Computed values

[RPBE on rescaled r2SCAN geometries] iridium monosilicide (space group Pnma), interstitial Cl (Clᵢ) diffusion (remark: not checked against measurements; the small cell strains the interstitial, raising its energy; the small cell strains the saddle, raising its energy): diffusion barrier along [010] without ZPE correction = 0.94 eV, diffusion barrier along [010] with r2SCAN zero-point correction = 0.91 eV